Calculated properties

MgHfN₂ (R-3m), -1.5% uniaxial strain along [0001], other dimensions held / GLLB-SC / theoretical minimum direct band gap: 3.777 eV
Mg3ZnO4 (C2/m), +1.6% biaxial strain in the (010) plane, other dimensions held / SCAN0 / theoretical minimum direct band gap: 6.483 eV